formula  symmetry  case  theory  calculated largest spacing between adjacent energy levels near the Fermi level [eV]
Ga8Te2Se5S  P1  bismuth atom occupying a tellurium lattice site (site 2 of 2), 1 in 4  r²SCAN+D3(BJ)  0.217